Computed values

Within r2SCAN ΔSCF on r2SCAN+rVV10 geometries, an Al atom (bonded to 3 Cl, and to F of the surface) of intact adsorbed AlCl3 on amorphous Al2O3 with 7.2 F per nm² (coverage 0.90 per nm²) (remark: its lab check passed, but had no case like this; one small patch, and a learned potential made the glass; the surface is metastable, as it has a lower form; its calibration, in a metal, may not carry over; a bond of the surface opens) is found to have an Al 2p3/2 BE (vs. E_vac of the adsorbate-free surface, one-point calibration to experiment) of 81.73 eV.